First-principles data

We ran HSE on vacant O site near the boundary between Al2O3 and In0.5Ga0.5As(110) (0.8 Å into the amorphous Al2O3 from interface 2, the lower (110) face of In0.5Ga0.5As against Al2O3, at a site bonded to 2 Al + 1 Ga) (remark: one site in one model; shallow levels aren't counted; includes a wider rearrangement of the stack) and found that its sole stable charge state within the In0.5Ga0.5As band gap is 0.00 e.